At the DFT-r2SCAN level, CaRu₃O₁₂ (space group R3c, #161) shows an electronic DOS at the Fermi energy of 0.49 per eV per atom.
According to DFT-r2SCAN, MgPt₁₅Zn₄ (space group P4/mmm, #123) has an electronic DOS at the Fermi energy of 0.91 per eV per atom.
According to DFT-r2SCAN, YInSn₂ (space group P4/mmm, #123) has an electronic DOS at the Fermi energy of 0.42 per eV per atom.
According to DFT-r2SCAN, Co4Si (space group P-1) has an electronic DOS at the Fermi energy of 0.73 per eV per atom.
According to DFT-r2SCAN, Ti₈GeSi₇ (space group P-1, #2) has an electronic DOS at the Fermi energy of 0.24 per eV per atom.
At the DFT-r2SCAN level, SrMn₄S₈ (space group R-3m, #166) shows an electronic DOS at the Fermi energy of 0.45 per eV per atom.
According to DFT-r2SCAN, HfPdAg (space group I4mm) has an electronic DOS at the Fermi energy of 0.35 per eV per atom.
At the DFT-r2SCAN level, La4AlGe (space group F-43m) shows an electronic DOS at the Fermi energy of 0.91 per eV per atom.
According to DFT-r2SCAN, Zr₃Ru₂Au (space group P4/mmm, #123) has an electronic DOS at the Fermi energy of 0.60 per eV per atom.
At the DFT-r2SCAN level, Zr3NiIr2Ga3 (space group P-62m) shows an electronic DOS at the Fermi energy of 0.37 per eV per atom.
According to r²SCAN+rVV10, CuInCrTe₃ (space group P2₁/m, #11) has an electronic DOS at the Fermi energy of 0.33 per eV per atom.
At the r²SCAN+rVV10 level, AgV₂S₄ (space group P3m1, #156) shows an electronic DOS at the Fermi energy of 0.30 per eV per atom.
According to r²SCAN+rVV10, Ba₃Pd₄Bi₂Sb₂ (space group P-3m1, #164) has an electronic DOS at the Fermi energy of 0.46 per eV per atom.
According to DFT-r2SCAN, Ta₄Rh₅Zn (space group P4/mmm, #123) has an electronic DOS at the Fermi energy of 0.73 per eV per atom.
According to DFT-r2SCAN, LiPd₆Pt (space group Fm-3m, #225) has an electronic DOS at the Fermi energy of 1.33 per eV per atom.
According to DFT-r2SCAN, Sr8RhPdAu2 (space group P2/m) has an electronic DOS at the Fermi energy of 0.62 per eV per atom.